r2SCAN meta-GGA run on Na3ErF6 (R3) finished: volume per atom = 14.1 Å³/atom